r2SCAN+rVV10 gives polar orthorhombic (Pca21) Hf0.5Zr0.5O2 with Sr on 3.12% of the cation sites and compensating vacancies on 1.56% of the O sites (epitaxially strained to the (111) plane of the polar phase at +1% biaxial strain, in its own lowest-energy orientation, single Zr16Hf15SrO63 SQS) a mean qB(Sr) of 1.59 e, a mean qB(Hf) of 2.73 e, a mean qB(Zr) of 2.69 e and a mean qB(O) of -1.36 e.
r2SCAN+rVV10 predicts that Hf0.5Zr0.5O2 in the tetragonal P42/nmc phase with 3.12% strontium and 3.12% tungsten substitution on the cation sublattice (fully relaxed, single Hf15Zr15SrWO64 SQS) has a mean qB(Sr) of 1.59 e, a mean qB(Hf) of 2.74 e, a mean qB(Zr) of 2.70 e, a mean qB(W) of 3.09 e and a mean qB(O) of -1.35 e.